## AuCuSn2 [Pnnm], (010) surface, 10.8 Å film
DFT-LDA results
surface energy: 0.85 J/m²